Computed values

* Sn2Rb4Te7 (C2/c, #15): HSE06 calculated band gap 1.8 eV